First-principles data

Rb2CaBr4 (space group I4/mmm) was studied in DFT (r2SCAN), where its hole mass (harmonic mean over directions) equals 2.106 m_e.
Within DFT-PBEsol, Zr₂Si₅C₇ (space group R3m, #160) is found to have a calculated band gap of 0.6 eV.
Within DFT-PBEsol, VMnCoGe (space group P4mm, #99) is found to have a lowest optical phonon at the zone centre (negative if imaginary) of 166.0 cm⁻¹.
Within hybrid DFT (HSE06), CrTi₂NbN₄ (space group Cm, #8) (↑↑↓) (remark: doubtful: it includes the strain energy of another functional's geometry) is found to have an energy relative to the parallel start of 2.370 meV per Cr atom.